compound & space group & system & functional & remark & ΔE_f [eV] \\
\hline
trigonal intermetallic Ba2Pt3Zn6 & P31m & neutral Zn-site vacancy (VZn) (8-fold site), 33-atom cell, from the pure elements & DFT-PBEsol & doubtful & 0.83 \\
monoclinic scandium zirconium oxide (Sc3ZrO) & Cm & neutral Zr-site vacancy (VZr) (12-fold site), 30-atom cell, from the pure elements & DFT (r2SCAN) & - & 2.22 \\
Te2As2Se & - & neutral As on the Se site (AsSe) in a sheet, 60-atom cell, from the pure elements & DFT (r2SCAN) & - & 1.16 \\
hexagonal intermetallic Ba5Al6 & P-6m2 & neutral Al on the Ba site (AlBa) (14-fold site), 33-atom cell, Al-rich & hybrid DFT (HSE06) & doubtful: it includes the strain energy of another functional's geometry & 1.19 \\